Simulation summary

## Mg2MoInO6 (R3, no. 146), ε_biax = -1% in the (0001) plane
PBEsol+DMFT results
largest paramagnetic-state d-shell local moment at long times: 0.835 μ_B
highest instantaneous on-site magnetic moment of the d electrons: 1.627 μ_B

## SrRhO3 (P63/mmc, no. 194)
PBEsol results
N(E) within ~0.2 eV of EF: 0.458 states/eV per atom

## CaIr2Sn7 (I4/mmm, no. 139)
BLYP results
N(E) within ~0.2 eV of EF: 0.466 states/eV per atom

## Cu3AsTe4 (Pmn21, no. 31), ε_biax = -0.75% in the (001) plane
HSE06 results
calculated energy gap: 0.0 eV

## Ni5Ag3 (Fmmm, no. 69), -3.6% strain applied along the [100] axis
LDA results
N(E) within ~0.2 eV of EF: 1.515 states/eV per atom
spin polarization ratio near the Fermi energy: -65.42 %
maximum atom-resolved spin moment: 0.458 μ_B

## Zr2CuAl (P4/mmm)
SOGGA results
N(E) within ~0.2 eV of EF: 0.561 states/eV per atom
average band velocity magnitude at EF: 3.825 10⁵ m/s
VRH shear modulus G: 55.15 GPa
VRH Young's modulus: 143.5 GPa
elastic constant C11: 167.4 GPa
elastic constant C12: 82.02 GPa

## Cs2PdHgBr6 (I4/mmm, no. 139), -3% [100] uniaxial strain, lateral dimensions fixed
HSE06 results
calculated energy gap: 2.4 eV

## MgB2GeN4 (I-42m, no. 121)
PBEsol results
static dielectric constant ε0: 11

## SrLa2SnO6 (R-3)
HSE06 results
calculated minimum direct band gap: 5.875 eV
hole effective mass (harmonic mean over directions): 1.127 m_e

## Zr2TiPtS8 (P2/m, no. 10), +3.6% [010] uniaxial strain, lateral dimensions fixed
SevenNet-l3i5+D3(BJ) (machine-learned potential) results
strain energy Es: 10.52 meV/atom
uniaxial stress (tension positive): 4.649 GPa

## Cu3AgGa2Al2Te8 (C2, no. 5), ε_biax = +0.8% in the (001) plane
SevenNet-l3i5 (machine-learned potential) results
volume: 29 A^3/atom

## CsClF (I4/mmm, no. 139)
PBEsol results
remark: doubtful
hole effective mass (harmonic mean over directions): 4.348 m_e

## C10H10Br6IN2P (C2/m, no. 12)
r²SCAN+D4 results
heat of formation: -0.2 eV atom⁻¹

## Ba2GdSbO6 (Fm-3m, no. 225)
LDA results
maximum atom-resolved spin moment: 6.862 μ_B

## CuNbO3 (C2/m, no. 12)
r2SCAN results
VRH shear modulus G: 27.02 GPa
VRH Young's modulus: 69.73 GPa
Poisson's ratio (Voigt–Reuss–Hill average): 0.291
longitudinal sound velocity vl (polycrystalline): 4.301 km s⁻¹
vt (polycrystal): 2.337 km s⁻¹

## ordered Ge0.5Si0.5O2 (P-421m, no. 113), (001) biaxial strain, ε∥ = +1.6%, ε⊥ = 0
AM05 results
hole effective mass (harmonic mean over directions): 1.325 m_e